Simulation summary

## Pd3NiTiHf2As4 in #6
r²SCAN results
field gradient Vzz (Ti): -1.09 ×10²¹ V/m²
field gradient's asymmetry (Ti): 0.55
quadrupole coupling size (Ti): 6.48 MHz
highest NQR line (Ti): 1.34 MHz
field gradient Vzz (Ni): 1.00 ×10²¹ V/m²
field gradient's asymmetry (Ni): 0.36

## AgCu2TeO6 in C2/c
r2SCAN+U results
field gradient Vzz (Ag): 8.49 ×10²¹ V/m²
field gradient's asymmetry (Ag): 0.27
field gradient Vzz (Cu): -16.4 ×10²¹ V/m²
field gradient's asymmetry (Cu): 0.38
quadrupole coupling size (Cu): 87.0 MHz
highest NQR line (Cu): 44.6 MHz

## Ni9Sr2Ge in #65
r²SCAN results
field gradient Vzz (Sr): 5.66 ×10²¹ V/m²
field gradient's asymmetry (Sr): 0.13
quadrupole coupling size (Sr): 41.7 MHz
highest NQR line (Sr): 6.94 MHz
field gradient Vzz (Ge): 6.14 ×10²¹ V/m²
field gradient's asymmetry (Ge): 0.17

## Ca3Ag2In in Cmmm
r²SCAN results
field gradient Vzz (Ag): -1.28 ×10²¹ V/m²
field gradient's asymmetry (Ag): 0.61
field gradient Vzz (In): 7.64 ×10²¹ V/m²
field gradient's asymmetry (In): 0.16
quadrupole coupling size (In): 143 MHz
highest NQR line (In): 23.7 MHz

## Ga3La4Ge in #25
r²SCAN results
field gradient Vzz (Ge): -6.30 ×10²¹ V/m²
field gradient's asymmetry (Ge): 0.72
quadrupole coupling size (Ge): 29.9 MHz
highest NQR line (Ge): 4.76 MHz

## MnCoTlCl6 in #1
r2SCAN+U+rVV10 results
field gradient Vzz (Tl): -6.32 ×10²¹ V/m²
field gradient's asymmetry (Tl): 0.51
field gradient Vzz (Co): 7.88 ×10²¹ V/m²
field gradient's asymmetry (Co): 0.63
quadrupole coupling size (Co): 80.1 MHz
highest NQR line (Co): 16.4 MHz

## ReFrO4 in #88
r²SCAN results
field gradient Vzz (Fr): -6.96 ×10²¹ V/m²
field gradient's asymmetry (Fr): 0.00
field gradient Vzz (Re): 1.64 ×10²¹ V/m²
field gradient's asymmetry (Re): 0.00
quadrupole coupling size (Re): 77.0 MHz
highest NQR line (Re): 23.1 MHz

## BiAgKF5 in #15
r²SCAN results
field gradient Vzz (K): -2.83 ×10²¹ V/m²
field gradient's asymmetry (K): 0.21
quadrupole coupling size (K): 4.13 MHz
highest NQR line (K): 2.08 MHz
field gradient Vzz (Ag): 7.23 ×10²¹ V/m²
field gradient's asymmetry (Ag): 0.33